{"compound": "amorphous InGaZnO4 of low density (5.53 g/cm³)", "system": "O atom (bonded to 1 In, 1 Ga and 1 Zn; 2.78 Å from the defect) at an O vacancy (charge 0; the missing O was bonded to 1 In, 2 Ga and 1 Zn; nearest metals Ga at 1.7 Å, Zn at 1.8 Å, In at 2.4 Å, Ga at 2.5 Å and Ga at 3.4 Å)", "method": "HSE06 on r2SCAN geometries", "remark": "such values missed their lab check; a learned potential made the glass", "¹⁷O quadrupole coupling constant (C_Q) [MHz]": 4.89}